DFT results

CH<sub>2</sub>C(C)C on the (0001) surface of ruthenium / RPBE//rev-vdW-DF2 (remark: the same calculation in rev-vdW-DF2 missed its lab check) / formation energy (against CH4(g) and H2(g)): 6.21 eV
PF on the (110) surface of molybdenum / rev-vdW-DF2 (remark: this method missed its lab check; some starts fell apart, so it may be short-lived) / formation energy (against HF(g), PH3(g) and H2(g)): -2.67 eV